First-principles data

We ran r²SCAN with semicore states on an O atom (bonded to 1 Ga and 3 Zn at 1.88 to 2.15 Å) (the higher in coupling of 2 such) in a-Ga-Zn-O (cation ratio Ga:Zn = 1:2) (defect-free, melt-quenched sample 3) (remark: such values missed their lab check; a learned potential made the glass) and found that its ¹⁷O NMR quadrupolar coupling parameter C_Q is -2.17 MHz.
When an O atom (neighbours Ga at 1.80 Å (which has 4 O), Ga at 1.83 Å (4 O); 2.47 Å from the defect) at interstitial H (charge -1; as H on metal; nearest metals Ga at 1.6 Å, Ga at 1.6 Å, Ga at 2.9 Å, Ga at 3.0 Å and Ga at 3.3 Å) in a-Ga-Zn-O (cation ratio Ga:Zn = 5:1) is calculated with r²SCAN ΔSCF (remark: not checked against measurements; a learned potential made the glass; usually not the lowest form at this charge; without the cell's charged background, about 0.2 eV higher per unit of positive charge), the ΔBE(O 1s) relative to the O mean in the defect-free film is -1.41 eV.
When the GeO$_{2}$(100) surface in P4$_{2}$/mnm (tetragonal rutile structure, 17.7 Å slab cleaved where the atomic layers lie 0.50 Å apart, both surfaces ending in O atoms, optimized (1×1) geometry) is calculated with DFT-r2SCAN (remark: may be a surface state), the ionization potential (IP) of the highest occupied state is 8.70 eV.
When Pb on the Al site in ordered Ga$_{0.25}$Al$_{0.75}$P in P-43m (alloy with an ordered atomic arrangement) is calculated with DFT-HSE06 (remark: spin-orbit coupling matters here, and is left out; a lower state may be missing; a charge may not be stable; this method missed its lab check), the (0/-) thermodynamic transition level above the valence band edge is 2.26 eV and the (0/-) thermodynamic transition level below the conduction band edge is 0.04 eV.
When the C–N complex (C$_{\mathrm{Si}}$–N$_{\mathrm{C}}$) in 4H-SiC (4H polytype, charge 0, spin 1/2, on the hexagonal site of C and the quasi-cubic site of Si, about Cs symmetry, nucleus: C with 1 C at 1.57 Å and 3 Si at 1.90 to 1.95 Å, 1.57 Å from the atom with the most spin, mean of 2 alike) is calculated with PBEsol on HSE06 geometries, the A$_{iso}$(¹³C) is -12.5 MHz, the anisotropic ¹³C HFC A$_{aniso}$ (A∥ = A$_{iso}$ + 2A_aniso) is 2.53 MHz and the spin-up minus spin-down electron count in the atom's Voronoi cell is 0.029 electrons.
We ran TASK on r²SCAN+rVV10 geometries on a ferroelectric Pca2_1 Hf$_{0.5}$Zr$_{0.5}$O$_{2}$(001) film sandwiched between Mo(110) electrodes under short-circuit conditions (8 cation planes, ordered alloy, bcc Mo strained to fit the film, single-domain abrupt model, P vs cubic fluorite, top-interface electrode layer of Nb instead of Mo, P↓ away from the top) (remark: not checked against measurements) and found that its E$_{⊥}$ in the film (normal to the film plane, negative if opposing P) is 3.5 MV/cm.
When an O vacancy close to the SiO$_{2}$/Si$_{0.75}$Ge$_{0.25}$(001) interface, with unstrained Si$_{0.75}$Ge$_{0.25}$ (3.1 Å from interface 1 in a-SiO$_{2}$, coordinated by 2 Si) is calculated with DFT-r2SCAN (remark: one site in one model; not converged with the cell's size; the same calculation in HSE06 missed its lab check), the disproportionation energy U_eff for 2 D^q → D^(q+1) + D^(q−1), q = +1 is -1.83 eV.
We ran PBEsol on HSE06 geometries on a C dangling bond (backed by three Si) with added NH2 (charge +1; spin moment 1 μB; 0.6 Å into the amorphous SiO2 from the interface at the C face (000-1) of 4H-SiC; nearest its centre are N at 0.1 Å, H at 1.0 Å and H at 1.1 Å) in a stack of 4H-SiC/SiO$_{2}$ heterostructure formed on the polar faces (remark: atoms' shifts narrowly missed their lab check; one small model of the interface) and found that its initial-state shift in the 2p binding energy of one silicon atom caused by the defect centered 3.9 Å away is 0.50 eV and its initial-state shift in the 1s binding energy of one carbon atom caused by the defect centered 4.2 Å away is 0.46 eV.
We ran DFT-PBEsol on Al diffusion in bulk fcc Rh (remark: the same calculation in r2SCAN missed its lab check) and found that its energy of substitutional Al relative to the lowest-energy Al configuration there is 0.00 eV and its energy of the Al–vacancy pair on the Rh lattice sites above the Al ground-state configuration there is 2.00 eV.
We ran HSE06 + one-dimensional multiphonon theory on the Sn–vacancy complex (Sn$_{\mathrm{Ga}}$–V$_{\mathrm{Ga}}$) in InGaZnO$_{4}$ in P2/m (ordered-cation model, N↑ − N↓ equivalent to 2 μB at q = 0 and 1 μB at q = -1) (remark: one charge is never the lowest (negative U); the spin is unsure; the carrier changes its orbital on the way; from an extrapolated curve; other routes probably dominate; such values missed their lab check badly, and real capture can be far faster) and found that its direct multiphonon hole capture cross-section at 300 K, charge state -1 is 6e-15 cm², its direct multiphonon hole capture cross-section at 150 K, charge state -1 is 7.2e-15 cm², its direct multiphonon hole capture cross-section at 450 K, charge state -1 is 5.7e-15 cm², its hole capture coefficient C$_{p}$ at 300 K by direct multiphonon capture, initial charge state -1 is 4.9e-08 cm³/s and its E$_{a}$(σ$_{p}$) near 300 K, q = -1 before capture is 0.00 eV.
We ran optB88-vdW//rev-vdW-DF2 on the reaction AlH3(N(CH3)3)* → AlH3* + N(CH3)3* on Al/Ni-terminated NiAl(110) precovered with 1.2 iPr-dad per nm² (1.64 nm² cell, iPr-dad: 1,4-diisopropyl-1,4-diazabutadiene) (remark: the same calculation in rev-vdW-DF2 missed its lab check on clean surfaces' barriers; the barrier may be too high, as the path starts above the reactants' lowest state; the clean surface's cell may differ in width; the clean surface's value is doubtful) and found that its ΔE$_{TS}$ relative to the clean surface (gas-phase reference for both) is 0.30 eV.
We ran rev-vdW-DF2//r²SCAN+rVV10 on the etch step (*O)Si(OH)3 + H2O(g) → *OH + Si(OH)4(g) (H2O breaking the last Si-O back bond, with a neighbouring group of the surface as the proton's relay; once the site has reacted with 2 H2O) on low quartz SiO$_{2}$(10-10) with 7.6 vicinal silanols per square nanometre (1.31 nm² surface cell) (remark: not checked against measurements) and found that its initial-state adsorption energy E$_{ad}$ (negative for binding) is -0.77 eV, its relative energy of the separated products (separated reactants = 0) is 0.75 eV, its E(separated products) − E(separated reactants) at the best site found is 0.71 eV, its ΔE$_{rxn}$ from isolated reactants to adsorbed products (before desorption) is -0.30 eV and its desorption energy E$_{des}$ of the volatile product is 1.04 eV.